{"formula": "Rb₃SbF₆", "sg": "R3, #146", "case": "under biaxial strain of +2% in the (0001) plane", "xc": "HSE06", "remark": "doubtful", "directional harmonic mean hole mass ⟨1/m_h*⟩⁻¹ [m_e]": 6.464}
{"formula": "Cs2AuH5", "sg": "I4mm", "xc": "TASK", "remark": "doubtful", "directional harmonic mean hole mass ⟨1/m_h*⟩⁻¹ [m_e]": 2.120}